DFT results

* CsRbPdCuCl6 (space group I-4m2): hybrid DFT (HSE06) (remark: doubtful: the cell and its end members may not have kept one structure) energy of mixing from Cs2PdCuCl6 and Rb2PdCuCl6 in the I4/mmm structure -8.777 meV/atom